Calculated properties

Within r2SCAN+rVV10, a C atom (in C12H15Hf; bonded to H, 2 C and Hf; one of 8 alike) of the adsorbed product of the step O-Hf(MeCp)2(OMe)* → O-HfH(MeCp)2* + H2C=O (earlier: Hf(MeCp)2Me(OMe) binds at O-H and loses Me as CH4) on α-cristobalite SiO2(101) with 4.9 single silanols per nm² (coverage 0.61 per nm²) (remark: the product may have lower forms) is found to have a bond length C-H of 1.08 Å, a bond length C-C of 1.41 Å, a bond length C-Hf of 2.48 Å and a height above the adsorbate-free surface's top heavy atom of 2.5 Å.